Within HSE06, neutral v_{O} (site 1 of 2) in ordered Mg0.5Zn0.5O in C222 (24 atoms per supercell) is found to have an average outward movement of the atoms coordinating the defect site of -0.070 Å and a largest atomic shift in the host crystal of 0.227 Å.
Within PBEsol, Ir2Co8NiPt in C2 is found to have a DOS within ~0.4 eV of EF of 1.326 states/eV per atom, an electron spin polarization in an energy window around EF of -29.57 %, a maximum local spin moment of 1.700 μB and an energy of mixing ΔE_mix (reference states: IrCo4Ni and IrCo4Pt, both in space group C2) of 2.866 meV atom⁻¹.
Within mTASK, the (001) MgCuP surface in P4/nmm (18.3 Å thick film) is found to have an electron affinity of 0.9 eV.
the (100) ZrNb2C2 surface in Immm (6.4 Å thick film) was studied in r2SCAN+SOC, where its work function equals 3.3 eV.
A (010)-oriented surface of lanthanum indium oxide (LaInO3) in P21/m (6.1 Å thick film) was studied in r2SCAN, where its electron affinity equals 2.4 eV.
Within r2SCAN, the (11-20) ordered Rb2Se0.5Te0.5 surface in R-3m (8.7 Å thick film) is found to have an electron affinity of 1.7 eV.
Within PBEsol, UIrSi3 in I4mm is found to have a volume of 16 Å³ per atom.
Zr7TaC4N4 in Pm was studied in PBEsol, where its DOS within ~0.4 eV of EF equals 0.319 states/eV per atom.